Calculated properties

With DFT-HSE06, we obtain for cubic Cu3 Ge3 P6 Sn2 in I-43m, No. 217 a magnetic moment per atom of 0.00 μB per atom.
With DFT-r2SCAN, we obtain for orthorhombic O2 Ti1 W1 in Pmn21, No. 31 (remark: the magnetic order is undecided) a FM stabilisation energy against the most favourable competing order of 0.0 meV per magnetic atom.
With r²SCAN+rVV10, we obtain for monoclinic As1 Dy5 Se5 in C2/m, No. 12 a mass density of 7.60 g cm⁻³, a decomposition energy ΔE_d (compound minus competing phases) of -9 meV atom⁻¹ and a DOS(E_F) of 0.26 per eV per atom.
With DFT-r2SCAN, we obtain for tetragonal Co4 Fe1 Ni3 in I4/mmm, No. 139 a modulus of rigidity (G) of 75 GPa and a tensile modulus of 201 GPa.
With DFT-r2SCAN, we obtain for trigonal Ir3 Si2 in P-3m1, No. 164 a B_0 of 264 GPa.
With DFT-r2SCAN, we obtain for orthorhombic Hf1 Ni2 Te2 in Pnma, No. 62 an average volume per atom of 21.5 A^3/atom.
With G₀W₀@r²SCAN, we obtain for trigonal As3 Ca2 In4 P1 in P3m1, No. 156 (start: r²SCAN, carriers: holes) a single-shot GW effective mass of holes in the lightest direction of 0.08 m_e, a G₀W₀ quasiparticle hole mass in the direction of largest mass of 0.78 m_e, an assured valence-band density of states effective mass in the G0W0 approximation of 0.36 m_e, a G₀W₀ valence-band complexity factor of 2.5 and an assured Fermi surface complexity factor for holes from G0W0 of 2.5.
Calculations on rhombohedral S1 Te2 Ti2 (0001) in R-3m, No. 166 with r²SCAN+rVV10 yield an electron work function of 4.83 eV.
Calculations on GeAs2Te4 in R-3m with r²SCAN+D4 yield an average volume per atom of 27.6 A^3/atom.
With r²SCAN+U, we obtain for tetragonal Cu1 Na1 O1 in I4/mmm, No. 139 an E_f of -1.16 eV atom⁻¹.
Calculations on monoclinic Cu1 Gd1 La1 O6 Ti1 in P21, No. 4 with r²SCAN+U yield a modulus of rigidity (G) of 70 GPa and a tensile modulus of 181 GPa.
With DFT-r2SCAN, we obtain for Ag2PS3 in P21/c a B_0 of 32 GPa.
Calculations on tetragonal Hg1 S4 Tl2 in I-42m, No. 121 with DFT-r2SCAN yield a B_0 of 29 GPa.
Calculations on tetragonal Ag2 Cu1 Zn3 in P4/mmm, No. 123 with DFT-r2SCAN yield a mass density of 9.06 g cm⁻³, a decomposition energy ΔE_d (compound minus competing phases) of 26 meV atom⁻¹, an E_coh of 2.39 eV atom⁻¹ and a DOS(E_F) of 0.24 per eV per atom.
Calculations on ZnN2O2F4 in C2/m with r²SCAN+rVV10 yield a calculated E_gap of 1.41 eV.
Calculations on InSb2Se in C2/m with rev-vdW-DF2 yield an E_f of -0.18 eV atom⁻¹.
With r²SCAN+U, we obtain for trigonal B1 O4 V1 in P3, No. 143 an E_f of -2.37 eV atom⁻¹.
With Boltzmann equation in r²SCAN, we obtain for orthorhombic Al1 F3 in Cmcm, No. 63 an off-diagonal share of the lattice thermal conductivity at 300 K from r2SCAN Boltzmann transport of 8.51 %, a κ_L anisotropy (max/min) at 300 K from the r²SCAN phonon BTE of 1.54, a smallest principal value of the lattice thermal conductivity tensor at 300 K from the Boltzmann transport equation with r²SCAN of 8.71 W/m-K, a mean ratio of phonon line width to phonon frequency at 300 K (DFT-BTE, r2SCAN) of 1.18 % and an average lattice thermal conductivity at 300 K (r2SCAN) of 10.7 W/m-K. In the lab, Al1 F3 (phase not stated) shows a thermal conductivity of 0.31 W/(m K) (cross-plane, 0.194-0.544 um film on sapphire).
With r²SCAN, from the optical spectrum, we obtain for tetragonal Ag3 Ga1 In8 in P422, No. 89 a conduction-electron plasma energy of 6.76 eV.
Calculations on norbergite-type Al3BO6 (temperature: 300) with DFT-HSE06 yield a κ_L along the highest-κ_L direction (BTE, HSE06, 300 K) of 17.51 W/m-K, an isotopically pure mean κ_L at 300 K (HSE06, BTE) of 14.78 W/m-K, a fraction of the scattering of heat-carrying phonons arising from four-phonon (4ph) processes in an HSE06 Boltzmann transport calculation at 300 K of 3.4 %, a phonon mean free path at 50% cumulative lattice thermal conductivity at 300 K (BTE, HSE06) of 37.6 nm, a lattice thermal conductivity κ_a at 300 K (Boltzmann transport, HSE06 hybrid functional) of 17.51 W/m-K and a BTE-calculated LTC along the b axis at 300 K using HSE06 of 12.57 W/m-K.
Calculations on monoclinic As1 Cd2 Ge2 P3 in Pc, No. 7 with G₀W₀@r²SCAN, with spin-orbit coupling where it matters, averaged at 300 K, over all directions yield a G₀W₀ mean hole effective mass m_h* of 0.43 m_e.
With DFT-r2SCAN, we obtain for cubic perovskite BaFeO3 a spin-spiral energy gain over the lowest collinear state of 0.0 meV per magnetic atom, a spin-spiral rotation angle per unit length of 0 ° per nm and a departure from collinearity between the closest mutually rotated neighbouring moments in the spiral of 0.00 °.
Calculations on Ruddlesden–Popper Sr3V2O7 in I4/mmm, No. 139 with r²SCAN+U yield a B_0 of 144 GPa.
Calculations on monoclinic Ga1 Nb1 O12 Sb1 Sc1 Ti2 in Cm, No. 8 with DFT-r2SCAN yield an E_f of -2.79 eV atom⁻¹.